Task: estimate the r2SCAN+rVV10 result for Zn(0001) [P6_3/mmc]/GaN(10-10) [P6_3mc].
Answer: shortest distance across the interface 1.96 angstrom and interface dipole -0.120 eV

Q: What does r2SCAN+rVV10 give for TaS3(10-1) [P2_1/m]/ZnO(10-10) [P6_3mc]?
A: The shortest distance across the interface is 2.37 angstrom and the interface dipole is -0.413 eV.

Task: estimate the r2SCAN+rVV10 result for TaSi2(0001) [P6_422]/BaSrTi2O6(110) [I4mm] [perovskite (100)].
Answer: shortest distance across the interface 1.75 angstrom and interface dipole -0.190 eV

Task: estimate the r2SCAN+rVV10 result for Co(111) [Fm-3m]/C(111) [Fd-3m].
Answer: shortest distance across the interface 2.00 angstrom

Q: What does r2SCAN+rVV10 give for Al(100) [Fm-3m]/SrMg2Sb2(10-11) [P-3m1]?
A: The shortest distance across the interface is 2.88 angstrom and the interface dipole is 0.840 eV.

Q: What does r2SCAN+rVV10 give for MoSi2(001) [I4/mmm]/MgAl2O4(110) [Fd-3m]?
A: The shortest distance across the interface is 1.67 angstrom and the interface dipole is 0.700 eV.

Q: What does r2SCAN+rVV10 give for I41/amd Mo2N(001) on Pnma SrHfO3(010)?
A: The shortest distance across the interface is 2.15 angstrom and the interface dipole is 1.04 eV.

Task: estimate the r2SCAN+rVV10 result for ZrTe3(001) [P2_1/m]/GaSb(100) [F-43m].
Answer: shortest distance across the interface 2.73 angstrom and interface dipole 0.240 eV

Task: estimate the r2SCAN+rVV10 result for P4/nmm HfSiS(001) on Fm-3m CaS(100).
Answer: shortest distance across the interface 3.12 angstrom and interface dipole 0.154 eV

Task: estimate the r2SCAN+rVV10 result for Ga(100) [Cmce]/BN(0001) [P6_3/mmc], lattice match 2.
Answer: shortest distance across the interface 3.40 angstrom and interface dipole 0.528 eV

Q: What does r2SCAN+rVV10 give for Au(111) [Fm-3m]/AlN(10-10) [P6_3mc]?
A: The shortest distance across the interface is 2.17 angstrom and the interface dipole is 0.788 eV.

Q: What does r2SCAN+rVV10 give for Fd-3m TiW(111) [bcc (111)] on P-3m1 CaZn2P2(0001)?
A: The shortest distance across the interface is 2.44 angstrom and the interface dipole is -0.905 eV.